When a Hf atom (bonded to 6 O at 1.94 to 2.23 Å; 2.9 Å from the defect's centre; 3.0 Å into the monoclinic HfO2(010) from the electrode's outer plane) at H on O's site (2.0 Å into the monoclinic HfO2(010) from the electrode's outer plane) in a stack of monoclinic HfO2(010) sandwiched between TiN(001) electrodes with an excess of 7.5 O atoms/nm² is calculated with LAK ΔSCF on r²SCAN geometries (remark: atoms' shifts narrowly missed their lab check; one small model of the interface; includes a wider rearrangement of the stack; atoms move off their sites; the oxide's binding energies are probably too high), the Hf 4f XPS binding energy difference (solid vs. Fermi level minus gas-phase HfF4 vs. vacuum level) is -8.75 eV.